Crystal; Symmetry; Theory; Magnetic moment per atom [Bohr magnetons per atom]
TiTa2W3Ru3Sn; P4/nmm, no. 129; r2SCAN; 0.00
Hf3VB8; P6/mmm, no. 191; LDA; 0.00